DFT results

According to DFT (LDA), the Ruddlesden-Popper form of Sr₃Ti₂O₇ ((001) film at -2% biaxial strain, space group Ccce, the ideal Ruddlesden-Popper cell's axes a ≤ b) (remark: the same calculation in r2SCAN+rVV10 missed its lab check; r2SCAN+rVV10 missed a lab check of how strain shifts anatase's soft mode) has a soft-mode frequency along a of 165 cm-1, a soft-mode frequency along b of 165 cm-1, a soft-mode frequency along c of 214 cm-1, a soft-mode share of the ionic permittivity along a of 0.18, a soft-mode share of the ionic permittivity along b of 0.18 and a soft-mode share of the ionic permittivity along c of 0.35.